DD-PBE0 on HSE06 geometries predicts that scandium at the aluminum position in α-Al2O3 (R-3c) (charge -1, spin 1/2, about C1 symmetry, nucleus: O with 4 Al at 1.85 to 1.97 Å, 3.32 Å from the atom with the most spin, mean of 2 alike) has an isotropic ¹⁷O HFCC of -13.8 MHz, a ¹⁷O dipolar hyperfine coupling T (A∥ = a_iso + 2T) of -1.17 MHz, a ¹⁷O nuclear quadrupole coupling e²Qq/h of 2.33 MHz and an atomic spin population (Voronoi partitioning) of 0.020 electrons.
DD-PBE0 on HSE06 geometries predicts that Al on Hf's site next to W on Hf's site in monoclinic HfO2 (P21/c) (charge 0, spin 1/2, about C1 symmetry, nucleus: O with 1 W at 1.96 Å and 2 Hf at 2.13 to 2.17 Å, 1.96 Å from the atom with the most spin) has an isotropic ¹⁷O HFCC of 0.66 MHz, a ¹⁷O dipolar hyperfine coupling T (A∥ = a_iso + 2T) of -7.20 MHz, a ¹⁷O nuclear quadrupole coupling e²Qq/h of -3.69 MHz and an atomic spin population (Voronoi partitioning) of 0.045 electrons.
PBEsol on HSE06 geometries predicts that gold at the hafnium position in ordered Hf0.5Zr0.5O2 (Pc) (polar orthorhombic phase, Hf and Zr in alternate (001) planes, charge -2, spin 1/2, about C1 symmetry, nucleus: O with 2 Zr at 2.13 to 2.19 Å, 1 Hf at 2.20 Å and 1 Au at 2.22 Å, 2.22 Å from the atom with the most spin) has an isotropic ¹⁷O HFCC of -56.5 MHz, a ¹⁷O dipolar hyperfine coupling T (A∥ = a_iso + 2T) of -14.5 MHz, a ¹⁷O nuclear quadrupole coupling e²Qq/h of -2.40 MHz and an atomic spin population (Voronoi partitioning) of 0.096 electrons.
r2SCAN on HSE06 geometries gives tin at the silicon position adjacent to zirconium at the silicon position in alpha-quartz SiO2 (P3221) (charge +1, spin 1/2, about C1 symmetry, nucleus: O with 1 Sn at 2.01 Å and 1 Zr at 2.33 Å, with the most spin) (remark: in a test radical the isotropic part was over 25% off the all-electron value) an isotropic ¹⁷O HFCC of -95.5 MHz and a ¹⁷O dipolar hyperfine coupling T (A∥ = a_iso + 2T) of -130 MHz.
HSE06 hybrid DFT predicts that copper at the tin position in tetragonal rutile SnO2 (charge 0, spin 3/2, about C2v symmetry, nucleus: O with 1 Cu at 2.08 Å and 2 Sn at 2.22 Å, 2.08 Å from the atom with the most spin) (remark: the ground state is unsure) has an isotropic ¹⁷O HFCC of -31.6 MHz, a ¹⁷O dipolar hyperfine coupling T (A∥ = a_iso + 2T) of -42.0 MHz, a ¹⁷O nuclear quadrupole coupling e²Qq/h of -12.8 MHz, a ηQ of 0.13, an atomic spin population (Voronoi partitioning) of 0.964 electrons and a s contribution to the site's PAW-sphere spin magnetisation of 0.018 electrons.
DD-PBE0 on HSE06 geometries gives silver at the zirconium position in monoclinic ZrO2 (charge +2, spin 1/2, about C1 symmetry, nucleus: O with 1 Ag at 2.06 Å and 3 Zr at 2.19 to 2.38 Å, 2.72 Å from the atom with the most spin) (remark: a lower, rearranged state exists) an isotropic ¹⁷O HFCC of -4.82 MHz, a ¹⁷O dipolar hyperfine coupling T (A∥ = a_iso + 2T) of -5.34 MHz, a ¹⁷O nuclear quadrupole coupling e²Qq/h of -7.88 MHz and an atomic spin population (Voronoi partitioning) of 0.034 electrons.
r2SCAN on HSE06 geometries gives scandium at the yttrium position in bixbyite Y2O3 (charge +1, spin 1/2, on the Y site with 6 O at a mean 2.28 Å, about C1 symmetry, nucleus: O with 1 Sc at 2.18 Å and 3 Y at 2.27 to 2.38 Å, 2.85 Å from the atom with the most spin) (remark: in a test radical the isotropic part was over 25% off the all-electron value) an isotropic ¹⁷O HFCC of -11.9 MHz and a ¹⁷O dipolar hyperfine coupling T (A∥ = a_iso + 2T) of -13.6 MHz.
HSE06 hybrid DFT gives iron at the gallium position adjacent to zirconium at the gallium position in beta-Ga2O3 (C2/m) (charge +1, spin 5/2, on the Ga site with 6 O at a mean 2.00 Å and the Ga site with 6 O at a mean 2.00 Å, about C1 symmetry, nucleus: O with 3 Ga at 1.87 to 2.10 Å and 1 Fe at 2.05 Å, 2.05 Å from the atom with the most spin) an isotropic ¹⁷O HFCC of -9.96 MHz, a ¹⁷O dipolar hyperfine coupling T (A∥ = a_iso + 2T) of -2.94 MHz, a ¹⁷O nuclear quadrupole coupling e²Qq/h of -2.58 MHz, a ηQ of 0.34, an atomic spin population (Voronoi partitioning) of 0.089 electrons and a s contribution to the site's PAW-sphere spin magnetisation of 0.006 electrons.
HSE06 hybrid DFT gives yttrium at the lanthanum position adjacent to hydrogen in an interstitial position in hexagonal La2O3 (P-3m1) (charge 0, spin 1/2, about Cs symmetry, nucleus: O with 1 Y at 2.24 Å, 3 La at 2.38 to 2.46 Å and 1 H at 2.56 Å, 2.56 Å from the atom with the most spin) (remark: this charge is never the stable one) an isotropic ¹⁷O HFCC of -8.61 MHz, a ¹⁷O dipolar hyperfine coupling T (A∥ = a_iso + 2T) of -6.72 MHz, a ¹⁷O nuclear quadrupole coupling e²Qq/h of -0.43 MHz, a ηQ of 0.47, an atomic spin population (Voronoi partitioning) of 0.037 electrons and a s contribution to the site's PAW-sphere spin magnetisation of 0.001 electrons.
HSE06 hybrid DFT predicts that titanium at the magnesium position adjacent to a magnesium vacancy defect in periclase (MgO) (charge +2, spin 1, about C2v symmetry, nucleus: O with 5 Mg at 2.04 to 2.07 Å, 3.03 Å from the atom with the most spin, mean of 2 alike) (remark: HSE06, which gave the structure, may spread the hole too far) has an isotropic ¹⁷O HFCC of -7.03 MHz, a ¹⁷O dipolar hyperfine coupling T (A∥ = a_iso + 2T) of -9.19 MHz, a ¹⁷O nuclear quadrupole coupling e²Qq/h of -1.49 MHz, a ηQ of 0.35, an atomic spin population (Voronoi partitioning) of 0.121 electrons and a s contribution to the site's PAW-sphere spin magnetisation of 0.003 electrons.
DD-PBE0 on HSE06 geometries gives hafnium at the germanium position in α-quartz GeO2 (charge +1, spin 1/2, about C1 symmetry, nucleus: O with 1 Ge at 1.74 Å and 1 Hf at 1.90 Å, 3.05 Å from the atom with the most spin) an isotropic ¹⁷O HFCC of -5.88 MHz, a ¹⁷O dipolar hyperfine coupling T (A∥ = a_iso + 2T) of -6.74 MHz, a ¹⁷O nuclear quadrupole coupling e²Qq/h of -4.44 MHz and an atomic spin population (Voronoi partitioning) of 0.038 electrons.